Calculated properties

| Crystal | Space group | Functional | Result |
|---|---|---|---|
| VP2 (vanadium diphosphide) | C2/m, No. 12 | rev-vdW-DF2 | nearest-neighbor P-P distance 2.228 Å; shortest phosphorus-vanadium distance 2.419 Å; nearest-neighbor V-V distance 2.773 Å |
| arsenopyrite-type rhodium diphosphide | - | rev-vdW-DF2 | nearest-neighbor P-P distance 2.231 Å; shortest phosphorus-rhodium distance 2.333 Å; nearest-neighbor Rh-Rh distance 2.835 Å |
| ZnP4 (zinc tetraphosphide) | P4_12_12, No. 92 | rev-vdW-DF2 | nearest-neighbor P-P distance 2.199 Å; shortest phosphorus-zinc distance 2.528 Å |